Calculated properties

[r2SCAN+rVV10] Sc-doped t-Hf0.5Zr0.5O2 (P42/nmc) with 6.25% cation substitution, 1.56% charge-compensating and 3.12% uncompensated O vacancies per O site, stress-free, one quasi-random Hf15Zr15Sc2O61 cell (remark: this method missed its lab check): energy referenced to the polar Pca21 structure = 17.9 meV per formula unit
[PBEsol + defect scattering theory] cobalt disilicide in Fm-3m, nickel incorporated on the silicon sublattice (remark: not checked against measurements): residual resistivity per atomic percent in the dilute limit = 24.6 μΩ cm per at.%
[HISS] diamond cubic Si in Fd-3m, Pt on Si's site next to Sn on Si's site, net spin 0 μB at charge +2 and 1 μB at charge +1 (remark: such values missed their lab check): Eem^vert (e⁻ capture, initial q = +2) = 1.16 eV, vertical photoionization energy for hole emission from charge state +2 = 0.26 eV
[r²SCAN] interstitial H near the SiO2/Si0.5Ge0.5(001) interface, with Si0.5Ge0.5 strained to match Si, 5.6 Å into the amorphous SiO2 from interface 1, bonded to 1 O at charge +1, bonded to 1 Si at charge -1 (remark: one site in one model; one charge is only metastable; its depth differs with its charge; the same calculation in HSE06 missed its lab check): trap energy ET − EV for the 0/-1 transition, with respect to the Si0.5Ge0.5 valence band = -0.46 eV
[r2SCAN-D4//ωB97X-D3(BJ)] the gas-phase dissociative electron attachment e⁻ + SnHMe → SnH + CH3⁻ (remark: not checked against measurements): thermodynamic threshold (T = 0 K) = 2.24 eV
[r²SCAN] amorphous In-Zn oxide (In:Zn = 1:2), O atom (bonded to 3 In and 1 Zn; 3.45 Å from the defect) at interstitial H (charge -1; as a hydroxyl; nearest metals Zn at 2.3 Å, Zn at 2.6 Å, Zn at 2.6 Å, Zn at 2.6 Å and Zn at 2.7 Å) (remark: not checked against measurements; a learned potential made the glass; it may ionize in a larger cell; metals trap two of the electrons, and in HSE06 such forms are almost never as stable as charge +1; without the cell's charged background, about 0.2 eV higher per unit of positive charge; with the core hole its sign may differ): initial-state contribution to the O 1s binding energy shift from the average over O atoms in the defect-free film = -0.05 eV, O 1s binding energy shift without final-state effects, relative to the same atom in the absence of the defect = 0.04 eV
[HSE06-D3(BJ)//r2SCAN+rVV10] MgCl2(10-14), reaction Mg* + 2 Cl* + 2 HNMe2(g) → Mg vacancy + Mg(NMe2)2(g) + 2 HCl(g) at a top Mg atom (originally bonded to 5 Cl), 1.56 nm² cell (remark: r2SCAN+rVV10 missed its lab check on which materials etch): total reaction energy per atom removed = 6.78 eV
[PBEsol on r2SCAN geometries] gallium monophosphide in F-43m, (110) antiphase boundary, after sliding sideways from the ideal structure, with 10×10²⁰ free holes per cm³ (remark: not checked against measurements): planar fault energy = 402 mJ/m²
[ωB97M-V//ωB97X-D3(BJ)] gas-phase dissociation CHF2CF2CH2F⁻ (in loosely held pieces) → CHF2CF2CH2⁻ (as loosely held pieces) + F, parent molecule: 1,1,2,2,3-pentafluoropropane (remark: not checked against measurements; the ion is at best metastable): D(0 K) = 2.59 eV
[ωB97M-V//ωB97X-D3(BJ)] gaseous MoO2MeCl, name: chloro(methyl)dioxomolybdenum: weight of C-centered 2p orbitals in the vertical-ionization hole orbital = 54 %, weight of O-centered 2p orbitals in the vertical-ionization hole orbital = 27 %, weight of Mo-centered 4d orbitals in the vertical-ionization hole orbital = 8 %, r_rms of the orbital vacated on vertical ionisation = 1.7 Å
[r²SCAN] H at the Σ13 (31-40)[0001] symmetric tilt grain boundary in hcp Ru, one solute atom per 0.83 nm² (remark: only its sign was checked against measurements; the host has moments that may be an artifact): free-surface minus interface segregation energy per solute atom (Rice-Wang, negative = embrittling), with the most stable site on either fracture surface = -0.74 eV, work of separation with solute minus that without, per area (solute at the most stable site of either fracture surface) = -0.14 J m-2
[rev-vdW-DF2] conversion of surface-bound Me-amd and CH3OH into surface-bound HMe-amd and CH3O on iridium (111), HMe-amd: N,N'-dimethylacetamidine, Me-amd: N,N'-dimethylacetamidinate (remark: this method missed its lab check): energy barrier measured from the isolated adsorbed reactants = 0.34 eV